DFT results

HSE run on C₁₂H₁₉N₃O₄ [Pc] finished: calculated band gap = 2.80 eV
HSE run on CsNiSbCl₆ [P312] finished: calculated band gap = 3.44 eV